PBEsol run on cubic Ag₃Al [Fm3̄m, no. 225] finished: D_calc = 8.941 g/cm3, mean nearest-neighbor separation = 2.765 Å, lattice parameter a = 6.386 Å, average nearest-neighbor distance at the 8-coordinate Ag site = 2.765 Å; vs observed: Ag3Al (Mn type (cP20), P4332): density = 8.7 g/cm³